We ran DD-r2SCAN on copper substituting for aluminum in rhombohedral LaAlO₃ (R-3c) (net magnetization 1 μB (q = -1), 0 μB (q = -2)) and found that its charge-state transition level (1-/2-) referenced to the VBM is 5.01 eV and its charge-state transition level (1-/2-) under the CBM is 1.23 eV.
We ran harmonic transition-state theory on optB88-vdW//rev-vdW-DF2 on the CHOH* → HCO* + H* step on Al-terminated D0₂₃-ZrAl₃(110) (remark: the same calculation in rev-vdW-DF2 missed its lab check on barriers) and found that its log10 of the forward rate constant in s⁻¹ at 200 °C is 6.6, its log10 of the forward rate constant in s⁻¹ at 300 °C is 7.5, its log10 of the forward rate constant in s⁻¹ at 400 °C is 8.2 and its log10 of the backward rate constant in site⁻¹ s⁻¹ at 300 °C and unit coverages is 0.7.
When a bilayer of H-WSTe (S-W-Te from the bottom) on H-WSTe (Te-W-S from the bottom) sliding from AbA BcB to AbA CaC stacking (sites labeled bottom to top, uppercase for anions and lowercase for cations) is calculated with optB86b-vdW (remark: not checked against measurements; sensitive to the choice of valence shells), the shear DW energy (FK model) is 0.984 eV/nm, the tensile DW energy (FK model) is 1.527 eV/nm and the tensile domain wall width (Frenkel-Kontorova model) is 6.19 nm.
We ran PBEsol on HSE06 geometries on a defect pair of sulfur substituting for oxygen and aluminum substituting for hafnium in monoclinic HfO₂ (charge 0, spin 1/2, on the O site with 3 Hf at a mean 2.08 Å, about C1 symmetry, nucleus: O with 3 Hf at 2.05 to 2.14 Å, 2.67 Å from the atom with the most spin) (remark: this charge is never the stable one) and found that its isotropic hyperfine interaction with the oxygen-17 nucleus is -8.07 MHz, its anisotropic ¹⁷O hyperfine coupling constant b (A∥ = a + 2b) is -9.62 MHz, its electric quadrupole interaction constant eQV_zz/h of O-17 is 1.70 MHz and its ∫(ρ↑ − ρ↓) dV over the atom's Voronoi cell is 0.062 electrons.
When tellurium substituting for phosphorus in cubic BP (at the chemical-potential limit giving the lowest formation energy, Δμ(Te) = 0 eV, Δμ(P) = -0.7 eV (elemental references)) is calculated with r2SCAN with HSE06 band edges + a hydrogenic model with r2SCAN's band mass (remark: not checked against measurements), the energy of formation for net charge 0 with the electron chemical potential at the VBM is 3.53 eV.
When vacancy-assisted potassium migration in cubic RuAl (Pm-3m) (replacing ruthenium, with a ruthenium-site vacancy as its partner) is calculated with PBEsol on r2SCAN geometries (remark: not checked against measurements; an upper bound; activation energies built on it missed their lab check), the migration energy for three-dimensional diffusion is 2.58 eV and the highest saddle-point energy for solute jumps, relative to the most stable solute–vacancy pair is 0.46 eV.
We ran ωB97M-V//r2SCAN+rVV10 on the reaction Ge-H* + Ti(OiPr)4 → Ge-OiPr* + TiH(OiPr)3 (ligand's swap with surface hydrogen) on Ge(100)-2×1 with both atoms of every dimer capped by a single H (surface cell area 1.28 nm²) (remark: not checked against measurements) and found that its adsorption energy before reaction (negative if bound) is -0.93 eV, its ΔE_rxn from the separated reactants to the separated products is 1.23 eV, its E_rxn at the most stable site found (separated products vs. separated reactants) is 1.09 eV, its energy change from separated reactants to products still adsorbed on the surface is 0.12 eV and its desorption energy of the volatile product is 1.11 eV.
When gaseous Cu(PMe3) (name: (trimethylphosphine)copper) is calculated with G0W0@ωB97X-D3(BJ)//ωB97X-D3(BJ) (remark: not checked against measurements), the electron binding energy of occupied level 13, numbered downward from the highest with degenerate levels taken together is 18.4 eV, the electron binding energy of occupied level 14, numbered downward from the highest with degenerate levels taken together is 23.1 eV and the electron binding energy of occupied level 15, numbered downward from the highest with degenerate levels taken together is 24.9 eV.
We ran HSE on gold substituting for hafnium in ordered Hf₀.₅Zr₀.₅O₂ (Pc) (net magnetization 1 μB (q = -2), 0 μB (q = -3)) (remark: it has rearranged away from the named sites; the host also self-traps holes; such energies were too low in their lab check) and found that its vertical optical emission energy, defect to valence band, charge -3 before capture is 1.61 eV and its vertical hole photoionization energy of the defect in charge state -2 is 4.74 eV.
When the (1-102) surface of α-Al₂O₃ with 6.6 HF per nm² adsorbed on the clean surface (surface unit cell of 1.22 nm²) is calculated with r2SCAN+rVV10, the mean Bader charge before modification of surface Al bonded to 1 F of the added atoms is 2.58 e, the mean Bader charge of surface Al bonded to 1 added F, after modification is 2.61 e, the d_bb(Al–O), mean over intact back bonds, before modification, surface Al bonded to 1 added F is 1.869 Å and the ⟨d(Al–O)⟩ of the intact back bonds after modification for surface Al bonded to 1 of the added F atoms is 1.956 Å.
We ran ωB97M-V//r2SCAN+rVV10 on the reaction Mn* + Cl* + CH3SH(g) → Mn(SCH3)* + HCl(g) at a top Mn atom (originally bonded to 5 Cl) on MnCl₂ (10-14) surface (surface unit cell of 1.58 nm²) (remark: not checked against measurements) and found that its ligand-uptake reaction energy is 0.42 eV.
When interstitial H in non-crystalline In-Ga oxide of metal ratio In:Ga = 1:2 (simulation cell of 180 atoms, sample ID 8) is calculated with r2SCAN + transition-state theory (remark: a learned potential made the glass; the activation energy is too high, to judge by measurements), the log10 D (cm²/s) at 100 °C, q = +1 is -21.2, the log10 D (cm²/s) at 200 °C, q = +1 is -16.9, the log10 D (cm²/s) at 300 °C, q = +1 is -14.2 and the log10 D (cm²/s) at 400 °C, q = +1 is -12.2.
We ran r2SCAN+rVV10 on a surface Ti atom (bonded to H and 5 N; level with the adsorbate-free surface's top heavy atom) beside the adsorbed product of the step NH3 → NH2* + H* (NH3 dissociates at a bond to H) on pristine TiN(100) (adsorbed at an areal density of 0.86/nm²) (remark: the program warned about the relaxation's electronic state; the product may have lower forms) and found that its d_Ti-H is 1.77 Å, its smallest bonded Ti–N distance is 2.12 Å and its d_max(Ti–N) is 2.21 Å.
When the aqueous equilibrium [Pb(C4H4O6)(H2O)2] ⇌ [Pb(C4H3O6)(H2O)2]⁻ + H⁺ (ligand, in any protonation state: L-tartrate) is calculated with ωB97M-V/SMD//B3LYP-D4 with 12 explicit outer waters (remark: this method missed its lab check; the method's mean absolute error on like measurements is 1.6 log units), the acid dissociation constant (pKa) at 25 °C is 4.7 and the standard reaction free energy ΔG° at 25 °C is 27.0 kJ mol⁻¹.
When SiHI₂ on Si-terminated CoSi₂(111) with 6.3 preadsorbed CH₂CHCH₂ per nm² (1.12 nm² surface supercell) is calculated with RPBE//rev-vdW-DF2 (remark: the same calculation in rev-vdW-DF2 missed its lab check on clean surfaces; the surface itself rearranges; only a state on top of the layer, and a chemisorbed one may have been missed; the search may have missed a lower arrangement of the layer), the formation energy relative to HI(g), SiH₄(g) and H₂(g) is 0.37 eV.
We ran GGA-PBEsol on wurtzite AlN with B on 8.33% of the cation sites and Gd on 8.33% of the cation sites (stress-free, one quasi-random Al40B4Gd4N48 cell, lowest unconstrained path found for polarization reversal in 48 formula units) (remark: not checked against measurements) and found that its energy barrier for polarization reversal is 71.6 meV per formula unit.